Compound & Space group & Case & Theory & Result \\
\hline
ZrZn$_{3}$ & P6$_{3}$/mmc, hexagonal & temperature: 1000 & PET-MAD, by classical dynamics & linear thermal expansivity α averaged over 300–1000 K in MD with a foundation potential 14.6 10⁻⁶/K \\
WCo$_{2}$Rh & Cmcm, orthorhombic & - & r²SCAN & magnetization M 0.00 μB per atom \\
Cs$_{2}$HfO$_{3}$ & Cmce, orthorhombic & - & HSE & mean atomic volume 25.2 Å3/atom \\
Ruddlesden-Popper Ba$_{2}$PbO$_{4}$ & I4/mmm, tetragonal & - & r²SCAN & E$_{f}$ -2.22 eV atom⁻¹ \\